DFT results

[DFT-PBEsol] hydroxylated (101) face of α-cristobalite SiO2 with 4.9 OH nm⁻² present as single silanols, band of the O-H stretch of weakly hydrogen-bonded OH bonded to Hf and Si (one mode per cell) at the reacting site after the step O-HfBr3* + NH3 → O-HfBr2(NH2)* + HBr (earlier: HfBr4 binds at O-H and loses Br as HBr), 1.6 nm² surface cell (remark: such values missed their lab check in r2SCAN+rVV10; another conformer than in r2SCAN+rVV10; the product may have lower forms): vibrational frequency in the harmonic approximation = 3494 cm^-1